With r2SCAN+DMFT at 600 K with a fixed double counting, paramagnetic, we obtain for Heusler GaVCo<sub>2</sub> (double counting: fixed, kelvin: 600) a PM-state E<sub>gap</sub> (DMFT) of 0.0 eV.

With r2SCAN+DMFT at 600 K with a fixed double counting, paramagnetic, we obtain for Mn<sub>2</sub>AsTe (space group I-42d) (double counting: fixed, kelvin: 600) a PM-state E<sub>gap</sub> (DMFT) of 0.0 eV, a maximum single-axis long-lived local moment of the paramagnetic phase from DMFT of 4.04 μB and a maximum instantaneous local moment along a single axis (DMFT) of 4.15 μB.

Calculations on Ti<sub>2</sub>CrO<sub>6</sub> (space group Cmmm) (double counting: fixed, kelvin: 600) with r2SCAN+DMFT at 600 K with a fixed double counting, paramagnetic yield a PM-state E<sub>gap</sub> (DMFT) of 0.0 eV, a maximum single-axis long-lived local moment of the paramagnetic phase from DMFT of 2.03 μB and a maximum instantaneous local moment along a single axis (DMFT) of 2.43 μB.

With r2SCAN+DMFT at 600 K with a fixed double counting, paramagnetic, we obtain for MnYB<sub>2</sub> (space group Pnma) (double counting: fixed, kelvin: 600) a PM-state E<sub>gap</sub> (DMFT) of 0.0 eV and a maximum instantaneous local moment along a single axis (DMFT) of 2.27 μB.

With r2SCAN+DMFT at 600 K with a fixed double counting, paramagnetic, we obtain for MnAuHg (space group I4mm) (double counting: fixed, kelvin: 600) a PM-state E<sub>gap</sub> (DMFT) of 0.0 eV, a maximum single-axis long-lived local moment of the paramagnetic phase from DMFT of 3.75 μB and a maximum instantaneous local moment along a single axis (DMFT) of 3.84 μB.

With r2SCAN+DMFT at 600 K, paramagnetic, we obtain for K2ReO4 (space group I4/mmm) (double counting: following, kelvin: 600) a PM-state E<sub>gap</sub> (DMFT) of 0.0 eV, a correlation-induced mass enhancement calculated with DMFT of 1.35, a linear specific-heat coefficient γ (DMFT, per f.u.) of 3.3 mJ/(mol K²), a maximum single-axis long-lived local moment of the paramagnetic phase from DMFT of 0.21 μB and a maximum instantaneous local moment along a single axis (DMFT) of 1.59 μB.

With r2SCAN+DMFT at 600 K with a fixed double counting, paramagnetic, we obtain for Ni<sub>3</sub>Fe<sub>2</sub>Ca (space group P6/mmm) (double counting: fixed, kelvin: 600) a PM-state E<sub>gap</sub> (DMFT) of 0.0 eV, a maximum single-axis long-lived local moment of the paramagnetic phase from DMFT of 2.29 μB and a maximum instantaneous local moment along a single axis (DMFT) of 2.57 μB.

Calculations on OsCuO<sub>4</sub> (space group Cmmm) (double counting: following, kelvin: 600) with r2SCAN+DMFT at 600 K, paramagnetic yield a PM-state E<sub>gap</sub> (DMFT) of 0.0 eV.

Calculations on Al<sub>2</sub>IrFe<sub>2</sub> (space group I4/mmm) (double counting: fixed, kelvin: 600) with r2SCAN+DMFT at 600 K with a fixed double counting, paramagnetic yield a PM-state E<sub>gap</sub> (DMFT) of 0.0 eV, a maximum single-axis long-lived local moment of the paramagnetic phase from DMFT of 1.22 μB and a maximum instantaneous local moment along a single axis (DMFT) of 2.04 μB.

With r2SCAN+DMFT at 600 K with a fixed double counting, paramagnetic, we obtain for Fe2Ni3Al (space group Cmcm) (double counting: fixed, kelvin: 600) a PM-state E<sub>gap</sub> (DMFT) of 0.0 eV.

Calculations on NbNiSr<sub>2</sub>O<sub>6</sub> (space group I4/m) (u: 13.0, double counting: following, kelvin: 600) with r2SCAN+DMFT at 600 K with U = 13 eV, paramagnetic yield a PM-state E<sub>gap</sub> (DMFT) of 0.0 eV, a maximum single-axis long-lived local moment of the paramagnetic phase from DMFT of 0.96 μB and a maximum instantaneous local moment along a single axis (DMFT) of 1.39 μB.

Calculations on VSbO3 (space group Pnma) (double counting: following, kelvin: 600) with r2SCAN+DMFT at 600 K, paramagnetic yield a PM-state E<sub>gap</sub> (DMFT) of 1.2 eV, a maximum single-axis long-lived local moment of the paramagnetic phase from DMFT of 1.95 μB and a maximum instantaneous local moment along a single axis (DMFT) of 2.14 μB.

Calculations on GaTiFe<sub>2</sub> (space group Fm-3m) (double counting: fixed, kelvin: 600) with r2SCAN+DMFT at 600 K with a fixed double counting, paramagnetic yield a PM-state E<sub>gap</sub> (DMFT) of 0.0 eV.

Calculations on Ti4Co7Si4 (space group P-43m) (double counting: fixed, kelvin: 600) with r2SCAN+DMFT at 600 K with a fixed double counting, paramagnetic yield a PM-state E<sub>gap</sub> (DMFT) of 0.0 eV.

With r2SCAN+DMFT at 600 K with a fixed double counting, paramagnetic, we obtain for Pd<sub>5</sub>Ni (space group P4/mmm) (double counting: fixed, kelvin: 600) a PM-state E<sub>gap</sub> (DMFT) of 0.0 eV, a maximum single-axis long-lived local moment of the paramagnetic phase from DMFT of 0.59 μB and a maximum instantaneous local moment along a single axis (DMFT) of 1.07 μB.

With r2SCAN+DMFT at 600 K with a fixed double counting, paramagnetic, we obtain for YCo3B2 (space group P6/mmm) (double counting: fixed, kelvin: 600) a PM-state E<sub>gap</sub> (DMFT) of 0.0 eV. Measurements on YCo3B2 (P6/mmm) find a band gap of 0 eV (a metal, no gap).

With r2SCAN+DMFT at 600 K with a fixed double counting, paramagnetic, we obtain for Fe<sub>3</sub>MnBAs<sub>2</sub> (space group P4<sub>2</sub>/m) (double counting: fixed, kelvin: 600) a PM-state E<sub>gap</sub> (DMFT) of 0.0 eV and a maximum instantaneous local moment along a single axis (DMFT) of 2.77 μB.

Calculations on Co2Zn (space group P21/m) (double counting: fixed, kelvin: 600) with r2SCAN+DMFT at 600 K with a fixed double counting, paramagnetic yield a PM-state E<sub>gap</sub> (DMFT) of 0.0 eV.

Calculations on Fe2Co4NiAl3 (space group R-3m) (double counting: fixed, kelvin: 600) with r2SCAN+DMFT at 600 K with a fixed double counting, paramagnetic yield a PM-state E<sub>gap</sub> (DMFT) of 0.0 eV, a maximum single-axis long-lived local moment of the paramagnetic phase from DMFT of 2.48 μB and a maximum instantaneous local moment along a single axis (DMFT) of 2.71 μB.

Calculations on WMn3B4 (space group Pm) (double counting: fixed, kelvin: 600) with r2SCAN+DMFT at 600 K with a fixed double counting, paramagnetic yield a PM-state E<sub>gap</sub> (DMFT) of 0.0 eV and a maximum instantaneous local moment along a single axis (DMFT) of 2.37 μB.

With r2SCAN+DMFT at 600 K with a fixed double counting, paramagnetic, we obtain for Co10GeB3 (space group Fm-3m) (double counting: fixed, kelvin: 600) a PM-state E<sub>gap</sub> (DMFT) of 0.0 eV.

With r2SCAN+DMFT at 600 K with a fixed double counting, paramagnetic, we obtain for TiFeSi2 (space group Pbam) (double counting: fixed, kelvin: 600) a PM-state E<sub>gap</sub> (DMFT) of 0.0 eV, a correlation-induced mass enhancement calculated with DMFT of 1.30, a linear specific-heat coefficient γ (DMFT, per f.u.) of 8.1 mJ/(mol K²), a maximum single-axis long-lived local moment of the paramagnetic phase from DMFT of 0.30 μB and a maximum instantaneous local moment along a single axis (DMFT) of 1.67 μB.

Calculations on Pd<sub>4</sub>Rh<sub>2</sub>Co<sub>3</sub> (space group Cm) (double counting: fixed, kelvin: 600) with r2SCAN+DMFT at 600 K with a fixed double counting, paramagnetic yield a PM-state E<sub>gap</sub> (DMFT) of 0.0 eV.

Calculations on CoFe<sub>4</sub>Sb<sub>4</sub> (space group I4/m) (double counting: fixed, kelvin: 600) with r2SCAN+DMFT at 600 K with a fixed double counting, paramagnetic yield a PM-state E<sub>gap</sub> (DMFT) of 0.0 eV and a maximum single-axis long-lived local moment of the paramagnetic phase from DMFT of 1.51 μB.